| compound | system | functional | remark | result |
|---|---|---|---|---|
| vacancy on the Si site near the interface of the HfO2/SiO2 layers on Si(001) | 7.2 Å into the Si from interface 1, upper (001) face of Si against SiO2, site bonded to 4 Si, E_F at the Si VBM, vs. Si | r2SCAN | one site in one model; the defect moves or rebonds away from this site; not checked against measurements | formation energy (charge -1) 4.32 eV |
| CH3N(CH)CH3 adsorbate on D0₂₃-type ZrAl3(110), Al termination | - | r2SCAN+rVV10//rev-vdW-DF2 | the same calculation in rev-vdW-DF2 missed its lab check | formation energy (against CH4(g), NH3(g) and H2(g)) 3.03 eV |
| an In vacancy near the interface of Al2O3 on In-terminated InP(001) | 1.2 Å into the InP from interface 1, the upper cation-terminated (001) face of InP against Al2O3, at a site bonded to 2 O + 2 P, Fermi level at the VBM of InP, against tetragonal In | HSE06 | one site in one model; the defect moves or rebonds away from this site; a charge may be bound only by the small cell; a hybrid's energy for a metal is a doubtful reference; not checked against measurements | formation energy (charge +3) 0.11 eV; formation energy (charge +2) 0.82 eV |
| Cp adsorbed on Al-terminated Ni2Al3(10-11) | - | RPBE//rev-vdW-DF2 | the same calculation in rev-vdW-DF2 missed its lab check | formation energy (against CH4(g) and H2(g)) 5.74 eV |
| interstitial C near the interface of SiO2 on 4H-SiC(1-100) | 1.2 Å into the amorphous SiO2 from interface 2, bonded to 1 C + 3 Si at charge +2, bonded to 4 Si at charge -2, Fermi level at the VBM of 4H-SiC, against graphite | HISS | one site in one model; includes a wider rearrangement of the stack; its rebonding leaves an atom further out short of a bond; the defect moves or rebonds away from this site; its depth differs with its charge; not checked against measurements | formation energy (charge +2) 0.84 eV |
| interstitial H in a-InGaZnO4 cooled at a rate of 3 K ps⁻¹ | mean across 3 OH sites, each with 1 In and 1 Ga next to its O, Fermi level at the bottom of the conduction band, with respect to ½H2 | HSE06 | a learned potential made the glass; not checked against measurements | formation energy (charge +1) -0.84 eV |
| adsorbed HCO on the rhodium (211) surface already bearing 1.7 methylcyclopentadienyl groups per square nanometer | slab area 1.78 × 10⁻¹⁴ cm² per cell | r2SCAN+rVV10//rev-vdW-DF2 | the same calculation in rev-vdW-DF2 missed its lab check on clean surfaces; the layer rearranges into a lower form than its reference; the slab's lower magnetic state isn't used | formation energy (against CH4(g), H2O(g) and H2(g)) 1.08 eV |
| CCHCHC adsorbed on the Pt (111) facet | - | RPBE//rev-vdW-DF2 | the same calculation in rev-vdW-DF2 missed its lab check | formation energy (against CH4(g) and H2(g)) 5.93 eV |
| V_O defect in the interface region of HfO2 on Ge(001) | 0.2 Å into the amorphous HfO2 from interface 2, the lower (001) face of Ge against HfO2, at a site bonded to 2 Ge + 1 Hf, Fermi level at the VBM of Ge, against O2 molecules | HISS | one site in one model; includes a wider rearrangement of the stack; not checked against measurements | formation energy (charge 0) 2.81 eV |
| a Ge vacancy near the interface of SiO2 on Ge(001) | 0.8 Å into the Ge from interface 1, at a site bonded to 2 Ge + 2 O, Fermi level at the VBM of Ge, against Ge | HSE06 | one site in one model; the defect moves or rebonds away from this site; not converged with the cell's size; not checked against measurements | formation energy (charge -3) 3.81 eV |
| La-for-Si substitution near the Si4O5N2/Si(001) interface | 1.5 Å into the amorphous Si4O5N2 from interface 2, at a site bonded to 1 N + 3 O, Fermi level at the VBM of Si, against double hcp La and Si | r2SCAN | one site in one model; not checked against measurements | formation energy (charge +1) 0.82 eV; formation energy (charge 0) 0.41 eV; formation energy (charge -1) 0.66 eV |
| Co(CH3N(CH3)CH2CHN(CH3)CH3) adsorbate on CoSi2(110) with mixed Co/Si termination | - | rev-vdW-DF2 | this method missed its lab check | formation energy (against Co(s), CH4(g), NH3(g) and H2(g)) 3.55 eV |
| CHC(C)CHO adsorbed on the Ir (100) facet | - | RPBE//rev-vdW-DF2 | the same calculation in rev-vdW-DF2 missed its lab check | formation energy (against CH4(g), H2O(g) and H2(g)) 6.27 eV |
| interstitial H in amorphous Sn-Zn oxide (Sn:Zn = 1:1) | mean over sites, Fermi level at the conduction band minimum, against ½H2 | HSE06 | a learned potential made the glass; not checked against measurements; some of its traps are shallow in r2SCAN, and may ionise in a larger cell | formation energy (charge -1) 0.39 eV |
| adsorbed SiH2Cl on Si-terminated Mo3Si(110) carrying 5.9 pre-adsorbed I per nm² | slab area 1.35 × 10⁻¹⁴ cm² per cell | r2SCAN+rVV10//rev-vdW-DF2 | the same calculation in rev-vdW-DF2 missed its lab check on clean surfaces | formation energy (against SiH4(g), HCl(g) and H2(g)) -0.35 eV; change in adsorption energy from the clean surface (positive if weaker) 1.67 eV |
| CH2 on the (0001) face of ruthenium precovered by 1,3-cyclohexadiene at 1.9 per nm² | 1.59 nm² cell, chd: 1,3-cyclohexadiene | r2SCAN+rVV10//rev-vdW-DF2 | the same calculation in rev-vdW-DF2 missed its lab check on clean surfaces | formation energy (against CH4(g) and H2(g)) 0.51 eV |